Calculated properties

| formula | space group | case | theory | remark | result |
|---|---|---|---|---|---|
| Nb₄GeC₂Sb | P6̄m2 | Ga substituting for Ge (Ga_{Ge}), substitution level 1/4 | mBEEF | doubtful: it includes the strain energy of another functional's geometry | substitution energy 0.06 eV |
| Al₃GaB₄CN₇ | P1 | middle impurity pair | r²SCAN | - | minimum distance between the two carbon atoms 1.725 angstrom |
| NbZr₃N₃ | Cmcm | (0 0 1) surface plane, 4.6 Å thick layer | r2SCAN+SOC | doubtful: it includes the strain energy of another functional's geometry | surface energy per unit area 1.68 J m⁻² |
| La2Ni2SbP | P-6m2 | Cu substituting for Ni (next to 3 Sb), 1 in 8 | PET-OMat-S (machine-learned potential) | - | substitution energy 0.22 eV |
| SnZrHf₂Se₈ | P2/m | Cl substituting for Se (Cl_{Se}) (site 2 of 4), substitution level 1/16 | HSE06+D3(BJ) | - | density of states within about 0.4 eV of the Fermi energy 0.103 states/eV per atom |
| GaMn₃ | - | (101̄0)-oriented film, ~9 Å thick | GGA-PBEsol | not the ground state; doubtful: the cells may be in different spin or electronic states, so their differences needn't come from the stated change | magnetic moment 0.07 μB per atom |
| Co₂Ti₁₃ | P1̄ | neutral Ti on the Co site (Ti_{Co}), Ti-rich limit, 30-atom supercell | BEEF-vdW | doubtful: it includes the strain energy of another functional's geometry | E_f 1.23 eV |
| NbAu2Ag | R3m | (11-20) surface, 7.3 Å film | GGA-PBEsol | - | work function φ 4.53 eV |
| MnAu2Al | P63/mmc | neutral Al-on-Mn antisite, 32-atom cell, from the pure elements | HSE06 | doubtful: it includes the strain energy of another functional's geometry | E_f 0.22 eV |
| Al₂In₃PAs₄ | Imm2 | (1 0 0) surface plane, 4.1 Å thick layer | r²SCAN | - | conduction band minimum below the vacuum level 3.52 eV |
| rubidium nickel tribromide (RbNiBr₃) | P6₃/mmc | neutral interstitial F atom (Fᵢ), periodic cell with 30 atoms | DD-PBE0 | not the ground state; doubtful: the run may have ended in a false, metastable or unconverged electronic or spin state | computed largest spacing between adjacent energy levels near the Fermi level 2.059 eV; largest local magnetic moment (spin contribution) 1.576 Bohr magnetons |
| lime (CaO) | - | Ge substituting for O (Ge_{O}), with 12.5% germanium | r²SCAN | - | net magnetic moment of the simulation cell (spin only) 2 Bohr magnetons; largest local magnetic moment (spin contribution) 0.851 Bohr magnetons |